With r2SCAN meta-GGA, we obtain for Cl substituted on the Ni sublattice at the Si-terminated NiSi$_2$(111) ‖ Si-terminated 3C-SiC(111) coincidence interface (preferred site, area per solute 1.13 nm², surface cell ratio 9:13, relative rotation 13.9°, residual SiC strain 2.9% / 2.9%) (remark: an idealized interface, with no sites tried inside the SiC) a distance between the chlorine solute and its closest silicon neighbor of 2.10 Å, a distance between the chlorine solute and its closest carbon neighbor of 2.88 Å, a q$_{Bader}$ of the Cl solute of -0.93 e, a local magnetic moment of the Cl solute from Hirshfeld analysis of 0.00 μB and a Voronoi cell volume of the Cl solute of 17.2 Å³. Calculations on a Ga atom (bonded to 4 O; to 5 O without the defect; 2.28 Å from the defect) at an O vacancy holding two H (charge +2; as one H on metal and a hydroxyl; the missing O was bonded to 3 Ga; nearest metals Ga at 1.8 Å, Ga at 1.9 Å, Ga at 2.3 Å, Ga at 3.0 Å and Ga at 3.7 Å) in amorphous Ga$_2$O$_3$ with HSE06 on r2SCAN geometries (remark: such values missed their lab check; a learned potential made the glass) yield a ⁷¹Ga quadrupole coupling C_Q (eQV_zz/h) of 10.1 MHz. With HSE06-D3(BJ)//r2SCAN+rVV10 with a ωB97M-V cluster correction, we obtain for the etch step (*O)3Si(OSi(CH3)3) + HF(g) + HF(g) → (*O)2SiF(OSi(CH3)3) + *OH + HF(g) (HF breaking the Si-O back bond, with a second HF as the proton's relay) on SiO$_2$ (amorphous) with 2.1 × 10¹⁴ OSiMe3/cm² and 2.1 × 10¹⁴ OH/cm² (Si site with initial Si-O bond lengths of 1.60, 1.60, 1.66 and 1.66 Å, cleavage of the 1.66 Å bond, 1.45 nm² surface cell) (remark: not checked against measurements; a better way to the gas may need less; one patch of a glass that a learned potential made; one site of one small amorphous model; the reference surface relaxed to a lower form) an energy required to desorb the volatile reaction product of 0.51 eV. Calculations on Sn in place of one Si atom 2.1 Å below the Sc-terminated ScSi(010) surface (axes c < a < b) with rev-vdW-DF2 (remark: this method missed its lab check on pure metals; reference state: run without spin, though it may be magnetic) yield a segregation energy E$_{seg}$ with respect to the same type of site at a depth of 5.4 Å (negative if this site is favoured) of -0.07 eV. With ωB97M-V//ωB97X-D3(BJ), we obtain for the reactant complex of the gas-phase protolysis Ta(CH3)(NH2)2Cl2 + NH3 → Ta(NH2)3Cl2 + CH4 (singlet) (remark: not checked against measurements) an enthalpy change from the free reactants at 298 K of -83.0 kJ mol⁻¹. Calculations on gaseous BCl2(dmae) (name: dichloro(2-dimethylaminoethoxy)borane) with G0W0@ωB97X-D3(BJ)//ωB97X-D3(BJ) (remark: not checked against measurements) yield a binding energy of occupied level 19 counted down from the HOMO, degenerate levels counted once of 20.7 eV, a binding energy of occupied level 20 counted down from the HOMO, degenerate levels counted once of 22.4 eV, a binding energy of occupied level 21 counted down from the HOMO, degenerate levels counted once of 24.1 eV, a binding energy of occupied level 22 counted down from the HOMO, degenerate levels counted once of 24.3 eV, a binding energy of occupied level 23 counted down from the HOMO, degenerate levels counted once of 24.9 eV and a binding energy of occupied level 24 counted down from the HOMO, degenerate levels counted once of 30.2 eV. With ωB97M-V/SMD//B3LYP-D4, we obtain for the aqueous cleavage of the Ti-O bond of Ti(OH)3-OTi(OH)3 (a cluster model of TiO2) by HF (1 further explicit water, etchant at 1 mol/L, a path on which the metal first binds the new group) (remark: this method missed its lab check; the change with temperature is unreliable; the metal has fewer neighbors than in many solids, so may react far more easily than its film; the metal may hold too few waters; ωB97M-V's barriers on metals are below measured ones; forms with a further bridge, which can be much lower, were left out) a largest free energy barrier at 80 °C measured from the reactants or any preceding minimum of 62.2 kJ mol⁻¹ and a log10 k (Eyring, per bond, k in s⁻¹, 80 °C, 1 M etchant) of 3.7. Calculations on silver impurity at the CSL Σ3 (112)[1$\bar{1}$0] symmetric tilt boundary in face-centred cubic iridium (solute on the Ir site 3.7 Å away from the interface plane, boundary area of 0.72 nm² per solute atom) with r2SCAN meta-GGA (remark: this method missed its lab check) yield an E$_{seg}$ relative to a substitutional site in bulk Ir (negative if bound) of -0.21 eV. Calculations on an In atom (neighbours O at 2.05, 2.10, 2.18, 2.25 and 2.30 Å; nearest metal Ga at 3.29 Å; 3.49 Å from the defect) at an O vacancy (charge +2; the missing O was bonded to 3 Ga; nearest metals Ga at 2.2 Å, Ga at 2.2 Å, Ga at 2.8 Å, Ga at 2.9 Å and Ga at 3.5 Å) in amorphous In-Ga oxide (In:Ga = 1:1) with LAK on r2SCAN geometries (remark: such values missed their lab check, which had only other elements; a learned potential made the glass) yield an indium-115 quadrupolar coupling C_Q of 149 MHz and an EFG tensor asymmetry of 0.40. With TASK, we obtain for an O vacancy with added H near the interface of monoclinic HfO2(001) on amorphous SiO2 (5.9 Å into the monoclinic HfO2 from interface 1) (remark: one site in one model; the passivant doesn't stay bonded at the defect; its depth differs with its charge; the same calculation in HSE06 missed its lab check) a defect level (+3/+1) measured from the valence band edge of monoclinic HfO$_2$ of 1.70 eV. Calculations on solid In2(C4H7O3)2(Me)4 (C4H7O3 has SMILES COC(=O)C(C)[O-]) (molecular crystal, space group P21) with r2SCAN+rVV10//rev-vdW-DF2 (remark: the same calculation in rev-vdW-DF2 missed its lab check on differences between like compounds; melting and decomposition are ignored) yield a log10(p$_{vap}$/Pa) at 25 °C of -4.3, a log10(p$_{vap}$/Pa) at 50 °C of -2.4, a log10(p$_{vap}$/Pa) at 100 °C of 0.7, a log10(p$_{vap}$/Pa) at 150 °C of 2.9 and a T$_{subl}$ at p$_{sat}$ = 1 Torr of 404 K. Calculations on atomic N adsorbed on Cu(100), with half a layer of Cl in fourfold hollows (c(2×2)) (areal density of adsorbates: 0.99 nm⁻²) with vdW-DF2 yield a d$_{min}$(N_ads-Cu_surf) of 1.96 Å. Calculations on the transition state of the gas-phase protolysis BBr3 + CH3CH2OH → BBr2OCH2CH3 + HBr (singlet path) with ωB97X-D3(BJ) yield a breaking boron–bromine bond distance of 2.58 Å, a Mayer bond order for the B-Br bond being cleaved of 0.48, a breaking hydrogen–oxygen bond distance of 1.17 Å, a Mayer bond order for the H-O bond being cleaved of 0.45, a length of the developing boron–oxygen bond of 1.46 Å and a BO_Mayer(B–O) of the forming bond of 1.00. With DFT (PBEsol), we obtain for Mo_Ta at the 71° mixed 1/2⟨111⟩ dislocation in cubic Ta [Im$\bar{3}$m] (1/2⟨111⟩(110) slip system, dislocation line along ⟨111⟩, one defect every 8.5 Å along the dislocation) (remark: the same calculation in r2SCAN missed its lab check) a defect–dislocation interaction energy, with attraction counted as positive of 0.12 eV. Calculations on the ($\mathrm{Ca_{Ga}}$ + $\mathrm{H_{i}}$) complex in GaN (charge +1, spin 1/2, about C1 symmetry, nucleus: Ga with 4 N at 1.93 to 1.95 Å, 4.69 Å from the atom with the most spin) with r2SCAN on HSE06 geometries (remark: the sign means little, as η is near 1) yield a ⁶⁹Ga quadrupole coupling constant of -5.03 MHz. Calculations on the gas-phase ligand-exchange TS for ReF6 + AlCl3 → ReClF5 + AlCl2F (2S+1 = 2, step 2 of a 2-step path) with ωB97X-D3(BJ) yield an Al–F distance (bond formed in the reaction) of 1.71 Å and a Mayer bond order for the aluminum–fluorine bond established in the course of the reaction of 0.85. With r2SCAN ΔSCF on r2SCAN+rVV10 geometries, we obtain for a Si atom (in H8NSi3; bonded to 3 H and N; one of 2 alike) of reacted trisilylamine (split into FH8NSi3 (with F from the slab, with no bond to the surface) and H (on Si)) on Si(100)-(2×1):F with F–Si–Si–F dimers (adsorbed at an areal density of 0.85/nm²) (remark: its lab check passed, but had no case like this; other products may be lower) a BE(Si 2p3/2) relative to E$_{vac}$ of the surface prior to adsorption (single-line experimental calibration) of 106.84 eV, a binding energy offset of the silicon 2p3/2 photoemission peak from the substrate's own peak of 1.30 eV, an initial-state part of BE(Si 2p3/2) − BE(substrate Si 2p3/2) of -0.80 eV and a final-state component of the Si 2p3/2 CLS (referenced to the substrate line) of 2.10 eV. Calculations on Be on Al's site next to interstitial H in wurtzite AlN [P63mc] (net spin 1 μB at charge -1 and 0 μB at charge -2) with DD-r2SCAN + one-dimensional multiphonon theory with HSE06 coupling (remark: one charge is never the lowest (negative U); the pair isn't bound at some charges; such values missed their lab check badly, and real capture can be far faster) yield an electron capture cross section by direct multiphonon emission at 300 K for the defect in charge state -1 of 3.2e-19 cm². Calculations on a Zn atom (bonded to 4 O; 2.32 Å from the defect) at interstitial H (charge -1; as a hydroxyl; nearest metals Zn at 2.3 Å, In at 2.5 Å, Zn at 2.6 Å, In at 2.8 Å and In at 2.8 Å) in amorphous In-Ga-Zn-O (In:Ga:Zn = 2:1:3) with LAK on r2SCAN geometries (remark: such values missed their lab check; a learned potential made the glass; it may ionize in a larger cell; metals trap two of the electrons, and in HSE06 such forms are almost never as stable as charge +1) yield a ⁶⁷Zn quadrupole coupling C_Q (eQV_zz/h) of -20.3 MHz. With rev-vdW-DF2, we obtain for a 4-layer stack of WSe2 in AbA BcB CbC BaB stacking (sites lettered from the bottom, anions in capitals) (remark: not checked against measurements; sensitive to the choice of valence shells) an interlayer binding energy per interface of 22.65 meV/Å². With r2SCAN ΔSCF on r2SCAN+rVV10 geometries, we obtain for a Cl atom (in Cl2HHfO; bonded to Hf; accepting an H bond from O; one of 2 alike) of the adsorbed product of the step O-HfCl3* + H2O → O-HfCl2(OH)* + HCl (earlier: HfCl4 binds at O-H and loses Cl as HCl) on hydroxylated (001) face of monoclinic-phase ZrO$_2$ bearing 7.5 bridging OH groups per square nanometer (adsorbed at an areal density of 0.93/nm²) (remark: not checked against measurements; the product may have lower forms) a Cl 2p3/2 core-electron binding energy shift (ΔCEBE) relative to Cl bound to Hf in an isolated HfCl$_4$ molecule of -2.87 eV, an initial-state term of ΔE$_B$(Cl 2p3/2) relative to Cl attached to Hf in HfCl$_4$ gas of -1.76 eV and a core-hole screening part of the Cl 2p3/2 CLS relative to Cl bonded to Hf in an isolated HfCl$_4$ molecule of -1.11 eV. Calculations on hexagonal Ti [P6$_3$/mmc] with r2SCAN meta-GGA (remark: not checked against measurements) yield a ballistic conductance per cross-sectional area of the bulk crystal for [0001] transport at 300 K of 0.686 ×10¹⁵ S/m². Calculations on a P atom (bonded to 3 O and C) of intact adsorbed BuPO3H2 on bare Mo(110) (coverage 0.65 per nm²) with r2SCAN ΔSCF on r2SCAN+rVV10 geometries (remark: its lab check passed, but had no case like this) yield a P 2p3/2 core-level binding energy relative to E$_F$ (calibrated against one experimental peak) of 134.44 eV. With r2SCAN meta-GGA, we obtain for an O atom (bonded to 2 In, 1 Ga and 1 Zn; 3.99 Å from the defect) at interstitial H (charge -1; as a hydroxyl; nearest metals Zn at 2.5 Å, In at 2.5 Å, In at 2.7 Å, In at 2.8 Å and In at 3.0 Å) in amorphous In-Ga-Zn-O (In:Ga:Zn = 4:1:1) (remark: not checked against measurements; a learned potential made the glass; metals trap two of the electrons, and in HSE06 such forms are almost never as stable as charge +1; includes a lasting rearrangement of the glass; without the cell's charged background, about 0.2 eV higher per unit of positive charge; with the core hole its sign may differ) an initial-state O 1s core-level binding energy shift relative to the O average in the defect-free film of 0.60 eV and an initial-state chemical shift of the O 1s XPS binding energy from the same atom's defect-free value of 0.10 eV. With r2SCAN+rVV10, we obtain for a shorted FeCAP made of (001)-oriented Pca21 Hf$_{0.5}$Zr$_{0.5}$O$_2$ and (100)-oriented, oxygen-terminated RuO$_2$ electrodes (8 cation planes thick, ordered alloy, rutile RuO2 strained to fit the film, abrupt single-domain model, polarization counted from cubic fluorite, with 1/2 O added and 1/2 H added for each outermost cation at its top interface, polarized away from the top interface) (remark: not checked against measurements; an energy is sensitive to spin; the film became distorted at an interface; the reference film became distorted at an interface; includes any change in the interface's reconstruction) a reaction energy for hydroxylating the stoichiometric interface from O$_2$ and H$_2$ at 0 K, uncorrected of -0.81 eV per OH added. Calculations on Ta diffusion along the Σ5 (310)[001] symmetric tilt grain boundary in fcc Rh with RPBE (remark: the same calculation in r2SCAN missed its lab check) yield a Ta_Rh–V_Rh pair migration barrier along [001] of 1.05 eV, a Ta_Rh–V_Rh pair migration barrier along [1$\bar{3}$0] of 1.20 eV, a Ta interstitial(cy) migration barrier along [001] of 0.56 eV and a Ta interstitial(cy) migration barrier along [1$\bar{3}$0] of 0.69 eV. Calculations on a Cu-for-B substitution in boron nitride [No. 216] (charge -1, spin 1/2, about Cs symmetry, nucleus: B with 4 N at 1.51 to 1.59 Å, 2.57 Å from the atom with the most spin, mean of 2 alike) with r2SCAN on HSE06 geometries yield a ¹¹B quadrupolar coupling constant C$_Q$ of -0.58 MHz and a net spin within the atom's Voronoi cell of 0.002 electrons. Calculations on the reaction Hf(acac)4* → Hf vacancy + Hf(acac)4(g) at a top Hf atom (originally bonded to 6 F) on ($\bar{1}$11)-oriented HfF$_4$ surface (A = 1.78 nm² per surface cell) with RPBE//r2SCAN+rVV10 (remark: not checked against measurements; a state may be metastable; crowded by its periodic images) yield a desorption energy of the volatile etch product of -2.06 eV. Calculations on an ordered monolayer of the alcohol C10H5F17O (R-OH → RO* + H*, R = 1H,1H,2H,2H-perfluorodecyl, H* on a surface anion) on bare MgO(100) with optB88-vdW on rev-vdW-DF2 geometries (remark: this kind of calculation missed its lab check; at one density or more, protons moved, so the layer isn't quite the equation's product) yield a SAM packing density with the lowest energy per adsorbate (2.84 vs 3.25 vs 3.79) of 3.25 molecules/nm². With r2SCAN with HSE06 band edges, we obtain for $\mathrm{Re_{Ti}}$ in cubic O$_3$SrTi (under the most favourable growth conditions for the dopant, Δμ_Re = 0 eV and Δμ_Ti = -5.42 eV relative to the elemental phases) (remark: not checked against measurements) an energy of formation for net charge +3 with the electron chemical potential at the VBM of -7.08 eV, an energy of formation for net charge +2 with the electron chemical potential at the VBM of -5.00 eV, an energy of formation for net charge +1 with the electron chemical potential at the VBM of -2.75 eV, an energy of formation for net charge 0 with the electron chemical potential at the VBM of -0.35 eV, an energy of formation for net charge -1 with the electron chemical potential at the VBM of 3.12 eV and an energy of formation for net charge -3 with the electron chemical potential at the VBM of 9.18 eV. With r2SCAN+rVV10, we obtain for an isolated TiO$_2$(101) slab of 6 cation layers cleaved from bulk anatase (I41/amd) (2×1 lateral cell (39 Å²), no adsorbates, 1 substitutional Ba at Ti sites and 1 V_O, dopants in the subsurface cation layer) (remark: not checked against measurements; the k-mesh can miss a band edge) an ionization energy of the surface near the dopants of 7.97 eV, an IE (face away from the dopants) of 7.69 eV, a dopant-side electron affinity of 5.29 eV, an E$_{EA}$ at the face opposite the dopant side of 5.01 eV and a computed E$_g$ (counting any surface states) of 2.68 eV. With PBEsol on HSE06 geometries, we obtain for Mo on Ti's site in rutile TiO2 [P42/mnm] (charge -1, spin 3/2, about D2h symmetry, nucleus: O with 3 Ti at 1.93 to 2.02 Å, 3.48 Å from the atom with the most spin, mean of 4 alike) an isotropic hyperfine parameter a for ¹⁷O of -0.31 MHz, an electron–nuclear dipolar coupling constant T for ¹⁷O (A∥ = A$_{iso}$ + 2T) of -0.20 MHz and a net spin within the atom's Voronoi cell of 0.000 electrons.